Ba3In2O5Se in #123 by PBEsol -> Debye temperature from elastic wave velocities 292.2 K
Ga2HfMg in #123 by PBEsol -> Debye temperature from elastic wave velocities 348.3 K
AgLiY2 in #123 by PBEsol -> Debye temperature from elastic wave velocities 258.5 K
GaIn2Zr in #123 by PBEsol -> Debye temperature from elastic wave velocities 284.5 K
GeO6Sc2Zn in #146 by PBEsol -> Debye temperature from elastic wave velocities 545.5 K
SSb2Sc3 in #71 by PBEsol -> Debye temperature from elastic wave velocities 348.5 K
Rb5BrI4 in I4/mmm by PBEsol -> Debye temperature from elastic wave velocities 114.2 K
PbSSe3Sn3 in #38 by SOGGA11 -> Debye temperature from elastic wave velocities 241.1 K